Computed values

perovskite compound NaTaO3, (110) film at +2% biaxial strain, space group Pna21; PBEsol (remark: not checked against measurements); minimum Γ-point optical phonon wavenumber (20-atom cell, without LO/TO splitting): 62 cm^-1; frequency of the highest zone-center optical mode (20 atoms per cell, no LO/TO splitting): 922 cm^-1
(Be + W)-doped rutile TiO2 (16-f.u. cell, Ti sites substituted with 1 Be and 1 W), lowest-energy config. found, stress σ = 0, s.g. P1; PBEsol (remark: not checked against measurements; the rutile cell is partly reconstructed; the rutile cell can't hold a distortion that may lower it); minimum Γ-point optical phonon wavenumber (48-atom cell, without LO/TO splitting): 61 cm^-1; frequency of the highest zone-center optical mode (48 atoms per cell, no LO/TO splitting): 909 cm^-1
(001)-oriented anatase TiO2/ZrO2 superlattice, C2/c phase, 2/1 cation-layer periodicity, no external stress; PBEsol (remark: not checked against measurements); minimum Γ-point optical phonon wavenumber (36-atom cell, without LO/TO splitting): 35 cm^-1; frequency of the highest zone-center optical mode (36 atoms per cell, no LO/TO splitting): 835 cm^-1
Ruddlesden-Popper Ba4Zr3O10, (001) film at 0% biaxial strain, space group Cmce; PBEsol (remark: not checked against measurements; its symmetry isn't settled); minimum Γ-point optical phonon wavenumber (34-atom cell, without LO/TO splitting): 18 cm^-1; frequency of the highest zone-center optical mode (34 atoms per cell, no LO/TO splitting): 782 cm^-1
perovskite-phase BaTiO3 with 1 lanthanum and 1 sodium co-substituted for barium in every 8 formula units, stress-free Cm structure, most stable atomic arrangement found; PBEsol (remark: not checked against measurements); minimum Γ-point optical phonon wavenumber (40-atom cell, without LO/TO splitting): 75 cm^-1; frequency of the highest zone-center optical mode (40 atoms per cell, no LO/TO splitting): 788 cm^-1
perovskite GdScO3, (110) film at -2% biaxial strain, space group Pnma; PBEsol (remark: not checked against measurements); minimum Γ-point optical phonon wavenumber (20-atom cell, without LO/TO splitting): 80 cm^-1; frequency of the highest zone-center optical mode (20 atoms per cell, no LO/TO splitting): 666 cm^-1
perovskite-phase BaZrO3 with 2 yttrium substituted for zirconium and 1 oxygen vacancy for every 8 formula units, lowest-energy atomic arrangement found, Pmm2 after optimization at zero stress; PBEsol (remark: not checked against measurements); minimum Γ-point optical phonon wavenumber (39-atom cell, without LO/TO splitting): 38 cm^-1; frequency of the highest zone-center optical mode (39 atoms per cell, no LO/TO splitting): 766 cm^-1
perovskite SrTiO3 with 1 Pb for Sr in 8 formula units, stress-free, space group R3; PBEsol (remark: not checked against measurements); minimum Γ-point optical phonon wavenumber (40-atom cell, without LO/TO splitting): 41 cm^-1; frequency of the highest zone-center optical mode (40 atoms per cell, no LO/TO splitting): 818 cm^-1